Task: estimate the r2SCAN result for Rh4Pt4In [I4/mmm].
Answer: 4d-projected electron count per Rh site in the occupied bands 8.2, band center ε_4d − E$_{F}$ of occupied Rh states -2.54 eV, 5d-projected electron count per Pt site in the occupied bands 8.9, band center ε_5d − E$_{F}$ of occupied Pt states -3.51 eV, 5s-projected electron count per In site in the occupied bands 1.0 and band center ε_5s − E$_{F}$ of occupied In states -7.12 eV

Q: What does r2SCAN+rVV10 give for C7H13Br3OTe [P-1]?
A: The 5s-projected electron count per Te site in the occupied bands is 1.8, the DOS-weighted average of E − E$_{VBM}$ over occupied Te 5s states is -10.49 eV, the 5p-projected electron count per Te site in the occupied bands is 2.8, the DOS-weighted average of E − E$_{VBM}$ over occupied Te 5p states is -3.25 eV, the 4p-projected electron count per Br site in the occupied bands is 5.3 and the DOS-weighted average of E − E$_{VBM}$ over occupied Br 4p states is -1.39 eV.

Task: estimate the r2SCAN result for Sr$_{8}$In$_{2}$P [C2/m].
Answer: 5s-projected electron count per In site in the occupied bands 1.7, band center ε_5s − E$_{F}$ of occupied In states -5.06 eV, 5p-projected electron count per In site in the occupied bands 3.4, band center ε_5p − E$_{F}$ of occupied In states -0.84 eV, 3p-projected electron count per P site in the occupied bands 5.0 and band center ε_3p − E$_{F}$ of occupied P states -2.18 eV

Task: estimate the r2SCAN+rVV10 result for Cs$_{2}$AgICl$_{4}$ [Imma].
Answer: 5p-projected electron count per Cs site in the occupied bands 6.0, DOS-weighted average of E − E$_{VBM}$ over occupied Cs 5p states -7.56 eV, 4d-projected electron count per Ag site in the occupied bands 9.8, DOS-weighted average of E − E$_{VBM}$ over occupied Ag 4d states -2.18 eV, 5p-projected electron count per I site in the occupied bands 4.8 and DOS-weighted average of E − E$_{VBM}$ over occupied I 5p states -1.47 eV

Q: What does r2SCAN give for Ca$_{4}$MgAl$_{2}$Si$_{3}$O$_{14}$ [P1]?
A: The 3p-projected electron count per Al site in the occupied bands is 0.7, the DOS-weighted average of E − E$_{VBM}$ over occupied Al 3p states is -3.19 eV, the 3p-projected electron count per Si site in the occupied bands is 0.9, the DOS-weighted average of E − E$_{VBM}$ over occupied Si 3p states is -4.03 eV, the 2p-projected electron count per O site in the occupied bands is 5.3 and the DOS-weighted average of E − E$_{VBM}$ over occupied O 2p states is -2.24 eV.

Q: What does r2SCAN give for Y2HfN3 [I4/mmm]?
A: The 4d-projected electron count per Y site in the occupied bands is 1.6, the band center ε_4d − E$_{F}$ of occupied Y states is -3.95 eV, the 5d-projected electron count per Hf site in the occupied bands is 2.2, the band center ε_5d − E$_{F}$ of occupied Hf states is -4.25 eV, the 2p-projected electron count per N site in the occupied bands is 4.2 and the band center ε_2p − E$_{F}$ of occupied N states is -4.20 eV.

Task: estimate the r2SCAN+rVV10 result for La$_{6}$SnP$_{4}$ [Cmcm].
Answer: 5d-projected electron count per La site in the occupied bands 2.0, 4f-projected electron count per La site in the occupied bands 0.1, band center ε_4f − E$_{F}$ of occupied La states -1.89 eV, 5s-projected electron count per Sn site in the occupied bands 1.4, band center ε_5s − E$_{F}$ of occupied Sn states -6.75 eV and 5p-projected electron count per Sn site in the occupied bands 3.1

Task: estimate the r2SCAN result for YPd$_{8}$In$_{2}$ [C2/m].
Answer: 4d-projected electron count per Y site in the occupied bands 1.9, band center ε_4d − E$_{F}$ of occupied Y states -3.06 eV, 4d-projected electron count per Pd site in the occupied bands 9.4, band center ε_4d − E$_{F}$ of occupied Pd states -2.74 eV, 5s-projected electron count per In site in the occupied bands 1.1 and band center ε_5s − E$_{F}$ of occupied In states -6.38 eV

Q: What does r2SCAN+rVV10 give for Sc$_{4}$NIBr$_{4}$ [C2/m]?
A: The 4p-projected electron count per Br site in the occupied bands is 5.3 and the band center ε_4p − E$_{F}$ of occupied Br states is -5.65 eV.

Task: estimate the r2SCAN+rVV10 result for C$_{15}$H$_{9}$ClO [P2$_{1}$].
Answer: 3p-projected electron count per Cl site in the occupied bands 5.1 and DOS-weighted average of E − E$_{VBM}$ over occupied Cl 3p states -3.74 eV

Task: estimate the r2SCAN result for ScRh$_{2}$In [P4/mmm].
Answer: 3d-projected electron count per Sc site in the occupied bands 1.7, band center ε_3d − E$_{F}$ of occupied Sc states -2.87 eV, 4d-projected electron count per Rh site in the occupied bands 8.5, band center ε_4d − E$_{F}$ of occupied Rh states -2.66 eV, 5s-projected electron count per In site in the occupied bands 1.0 and band center ε_5s − E$_{F}$ of occupied In states -6.95 eV

Task: estimate the r2SCAN result for ZrMoAl$_{6}$ [P4/mmm].
Answer: 4d-projected electron count per Zr site in the occupied bands 3.7, band center ε_4d − E$_{F}$ of occupied Zr states -2.19 eV, 4d-projected electron count per Mo site in the occupied bands 5.7, band center ε_4d − E$_{F}$ of occupied Mo states -2.63 eV, 3p-projected electron count per Al site in the occupied bands 2.1 and band center ε_3p − E$_{F}$ of occupied Al states -3.98 eV

Task: estimate the r2SCAN result for Zr$_{2}$Ni$_{3}$Ir$_{3}$ [Pmmm].
Answer: 4d-projected electron count per Zr site in the occupied bands 3.1, band center ε_4d − E$_{F}$ of occupied Zr states -3.21 eV, 3d-projected electron count per Ni site in the occupied bands 8.8, band center ε_3d − E$_{F}$ of occupied Ni states -1.93 eV, 5d-projected electron count per Ir site in the occupied bands 8.0 and band center ε_5d − E$_{F}$ of occupied Ir states -3.01 eV

Task: estimate the r2SCAN result for BiOTeSe$_{2}$ [P4/nmm].
Answer: 5s-projected electron count per Te site in the occupied bands 1.9, band center ε_5s − E$_{F}$ of occupied Te states -12.00 eV, 5p-projected electron count per Te site in the occupied bands 3.2, band center ε_5p − E$_{F}$ of occupied Te states -4.15 eV, 4p-projected electron count per Se site in the occupied bands 4.4 and band center ε_4p − E$_{F}$ of occupied Se states -3.00 eV

Task: estimate the r2SCAN+rVV10 result for La$_{10}$Sb$_{3}$Te$_{3}$ [P$\bar{6}$2m].
Answer: 5d-projected electron count per La site in the occupied bands 2.3, band center ε_5d − E$_{F}$ of occupied La states -1.68 eV, 4f-projected electron count per La site in the occupied bands 0.1, band center ε_4f − E$_{F}$ of occupied La states -1.66 eV, 5s-projected electron count per Sb site in the occupied bands 1.5 and band center ε_5s − E$_{F}$ of occupied Sb states -9.34 eV

Q: What does r2SCAN+rVV10 give for C$_{15}$H$_{17}$AuBrN$_{5}$ [P$\bar{1}$]?
A: The 1s-projected electron count per H site in the occupied bands is 0.7, the DOS-weighted average of E − E$_{VBM}$ over occupied H 1s states is -5.92 eV, the 4p-projected electron count per Br site in the occupied bands is 5.7 and the DOS-weighted average of E − E$_{VBM}$ over occupied Br 4p states is -0.25 eV.

Q: What does r2SCAN give for SrGaGe [Imm2]?
A: The 4p-projected electron count per Ge site in the occupied bands is 3.3 and the band center ε_4p − E$_{F}$ of occupied Ge states is -3.16 eV.

Q: What does r2SCAN give for Sc$_{4}$COS$_{2}$ [P2/m]?
A: The 3p-projected electron count per S site in the occupied bands is 4.8 and the band center ε_3p − E$_{F}$ of occupied S states is -5.14 eV.

Task: estimate the r2SCAN result for ordered Mg$_{0.5}$Zn$_{0.5}$RhGa [P$\bar{3}$m1].
Answer: 4d-projected electron count per Rh site in the occupied bands 8.6, band center ε_4d − E$_{F}$ of occupied Rh states -2.65 eV, 3d-projected electron count per Zn site in the occupied bands 10, band center ε_3d − E$_{F}$ of occupied Zn states -7.76 eV, 4s-projected electron count per Ga site in the occupied bands 1.2 and band center ε_4s − E$_{F}$ of occupied Ga states -7.44 eV

Q: What does r2SCAN give for Tl$_{3}$ZrF$_{7}$ [R3m]?
A: The 6s-projected electron count per Tl site in the occupied bands is 1.8, the DOS-weighted average of E − E$_{VBM}$ over occupied Tl 6s states is -1.82 eV, the 6p-projected electron count per Tl site in the occupied bands is 0.4, the DOS-weighted average of E − E$_{VBM}$ over occupied Tl 6p states is -2.90 eV, the 4d-projected electron count per Zr site in the occupied bands is 1.5 and the DOS-weighted average of E − E$_{VBM}$ over occupied Zr 4d states is -3.90 eV.

Q: What does r2SCAN give for Ag5In4 [P-1]?
A: The 4d-projected electron count per Ag site in the occupied bands is 9.8, the band center ε_4d − E$_{F}$ of occupied Ag states is -5.15 eV, the 5s-projected electron count per In site in the occupied bands is 1.3, the band center ε_5s − E$_{F}$ of occupied In states is -5.63 eV, the 5p-projected electron count per In site in the occupied bands is 2.3 and the band center ε_5p − E$_{F}$ of occupied In states is -3.51 eV.

Task: estimate the r2SCAN result for HfTiIrCu [F$\bar{4}$3m].
Answer: 5d-projected electron count per Hf site in the occupied bands 3.1, band center ε_5d − E$_{F}$ of occupied Hf states -3.13 eV, 3d-projected electron count per Ti site in the occupied bands 2.8, band center ε_3d − E$_{F}$ of occupied Ti states -2.24 eV, 5d-projected electron count per Ir site in the occupied bands 7.9 and band center ε_5d − E$_{F}$ of occupied Ir states -3.73 eV

Q: What does r2SCAN give for Hf4InAsN2 [P-6m2]?
A: The 4s-projected electron count per As site in the occupied bands is 1.4, the band center ε_4s − E$_{F}$ of occupied As states is -11.98 eV, the 4p-projected electron count per As site in the occupied bands is 3.7, the band center ε_4p − E$_{F}$ of occupied As states is -3.80 eV, the 2p-projected electron count per N site in the occupied bands is 4.0 and the band center ε_2p − E$_{F}$ of occupied N states is -5.96 eV.

Q: What does r2SCAN give for Cr$_{4}$RhPd [F$\bar{4}$3m]?
A: The 3d-projected electron count per Cr site in the occupied bands is 5.0, the band center ε_3d − E$_{F}$ of occupied Cr states is -2.35 eV, the 4d-projected electron count per Rh site in the occupied bands is 8.3, the band center ε_4d − E$_{F}$ of occupied Rh states is -2.53 eV, the 4d-projected electron count per Pd site in the occupied bands is 9.2 and the band center ε_4d − E$_{F}$ of occupied Pd states is -3.31 eV.